orthorhombic SrYRh₂ [Pmmn, No. 59] / PBEsol / atomic volume 24 Å³ per atom
CsGaS2-mC64 [C2/c] / the study of doping limits (r²SCAN, against HSE06's band edges) / p-type Fermi level limit above Ev 0.10 eV / EC − EF at the n-type doping limit 0.37 eV
cubic ZrTe₃O₈ [Ia3̄, No. 206] / r2SCAN / formation energy from the elements -1.8 eV/atom
trigonal RuIrZn₆ [P3̄m1, No. 164] / r2SCAN / shear modulus 55 GPa / Young's modulus (Y) 149 GPa
CoAl2O4 [Fd-3m] / r²SCANh / net magnetization 0.0 μB per atom
rhombohedral TaW₂Mo₂ [R3̄m, No. 166] / r2SCAN / shear modulus 129 GPa / Young's modulus (Y) 335 GPa
rhombohedral Li₂Mo₃Se₄ [R3̄, No. 148] / r2SCAN / atomic volume 19 Å³ per atom
KLu2CuS4 [Cmcm] / r2SCAN / density 5.57 g/cm³ / decomposition energy ΔEd (compound minus competing phases) -13 meV/atom / E_coh 5.02 eV/atom
Cs2HfS4 [Cmcm] / HSE06 / calculated electronic band gap 2.5 eV
hexagonal KSr₂PCl₂ [P6₃/mmc, No. 194] / r2SCAN / density 2.85 g/cm³ / decomposition energy ΔEd (compound minus competing phases) 19 meV/atom / E_coh 3.77 eV/atom
cubic BaSr₃Ti₂Ge₂O₁₂ [Pn3̄m, No. 224], Na substitutional on Sr (Na_Sr) / the study of a defect (r²SCAN, against HSE06's band edges, with one trapped carrier's self-interaction removed) / defect formation energy E_f (EF at midgap, most favorable chemical potentials) 0.13 eV
FeSi15H14 [P3], Mn on Fe's site / r²SCAN+rVV10, against HSE06's band edges (remark: relaxed again to a c axis 6% shorter than its try's) / acceptor energy level EA measured from the top of the valence band 0.57 eV / distance of the deepest charge transition level from the closer band edge 0.57 eV / photon energy at the acceptor emission maximum 1.20 eV / defect capture barrier Eb (classical) 1.19 eV